a (11-22)-oriented Sr2Pb surface in P6_3/mmc was studied in DFT (r2SCAN), where its E_surf equals 0.60 J/m^2. Within DFT (r2SCAN), a (01-12)-oriented Bi3V3O11 surface in R-3 (remark: may be polar) is found to have an E_surf of 0.62 J/m^2. Within DFT-PBEsol, a (010)-oriented Zn2HfTiN4 surface in Cc is found to have an E_surf of 1.47 J/m^2. a (10-2)-oriented YSbO4 surface in P-1 was studied in DFT (r2SCAN), where its E_surf equals 1.39 J/m^2. Within DFT (r2SCAN), the (201) surface of Ti4CO2 in Cmmm is found to have an E_surf of 1.52 J/m^2. Within DFT-PBEsol, a (10-13)-oriented Li5MgHf18N24 surface in P-3m1 is found to have an E_surf of 1.90 J/m^2. a (101)-oriented LiAgPbSiS4 surface in I-4 was studied in r²SCAN+rVV10, where its E_surf equals 0.46 J/m^2. Within DFT (r2SCAN), a (10-17)-oriented SrPd2Ge surface in R-3m is found to have an E_surf of 0.93 J/m^2. Within DFT (LDA), a (103)-oriented TiNb4Al surface in P4/mmm is found to have an E_surf of 2.25 J/m^2. Within DFT (r2SCAN), the (10-13) surface of HfTaB4 in P6/mmm is found to have an E_surf of 2.70 J/m^2. a (331)-oriented CdGa6As4Se4 surface in F-43m was studied in r²SCAN+rVV10, where its E_surf equals 0.75 J/m^2. a (001)-oriented La2LuYTi4O10S4 surface in Amm2 was studied in DFT (r2SCAN), where its E_surf equals 0.31 J/m^2. a (010)-oriented CdZnSb3As surface in P2_1/c was studied in DFT (r2SCAN), where its E_surf equals 0.41 J/m^2. a (001)-oriented Sr2CeO4 surface in Pbca was studied in DFT (r2SCAN), where its E_surf equals 0.76 J/m^2. Within DFT (r2SCAN), the (211) surface of ZrCr2 in I41/amd is found to have an E_surf of 1.96 J/m^2. Within r²SCAN+rVV10, a (10-15)-oriented WSbI surface in P6_3mc (remark: may be polar) is found to have an E_surf of 0.36 J/m^2.